First-principles data

r²SCAN run on Al2TaO5 (space group P21/c), no spin finished: mass per unit volume = 6.54 g cm⁻³, E_coh = 6.63 eV per atom
r²SCAN run on LaMo2Al20 (space group Fd-3m) finished: mass per unit volume = 3.74 g cm⁻³, energy relative to the most stable decomposition products = 19 meV atom⁻¹, E_coh = 3.99 eV per atom, total DOS at the Fermi energy = 0.45 per eV per atom
r²SCAN run on FeGa (space group #123) finished: mass per unit volume = 8.10 g cm⁻³, E_coh = 3.85 eV per atom, total DOS at the Fermi energy = 0.206 per eV per atom
r2SCAN+rVV10 run on AuRuF₇ (space group #2) finished: mass per unit volume = 6.06 g cm⁻³, energy relative to the most stable decomposition products = 89 meV atom⁻¹, E_coh = 3.41 eV per atom
r2SCAN+rVV10 run on GeTeS (space group #14) finished: mass per unit volume = 4.35 g cm⁻³, energy relative to the most stable decomposition products = 38 meV atom⁻¹, E_coh = 3.40 eV per atom [measured: GeTeS (α): density = 5.1 g/cm³]
r²SCAN run on ordered P₂SeS₄ (space group #141) finished: mass per unit volume = 2.13 g cm⁻³, energy relative to the most stable decomposition products = 10 meV atom⁻¹, E_coh = 3.20 eV per atom
r2SCAN+U run on NiW₂O₆ (space group #71) finished: mass per unit volume = 8.25 g cm⁻³, energy relative to the most stable decomposition products = 117 meV atom⁻¹, total DOS at the Fermi energy = 0.15 per eV per atom
r²SCAN run on YVCo₃ (space group #225) finished: mass per unit volume = 7.20 g cm⁻³, energy relative to the most stable decomposition products = 149 meV atom⁻¹, E_coh = 4.59 eV per atom, total DOS at the Fermi energy = 0.71 per eV per atom